CaPd2Au3 (P6/mmm) was studied in r²SCAN, where its highest Γ-point phonon frequency without LO–TO splitting equals 211 cm-1, its frequency of the lowest-lying optical mode equals 28 cm-1 and its vibrational frequency of calcium moving in phase with its own copies equals 102 cm-1.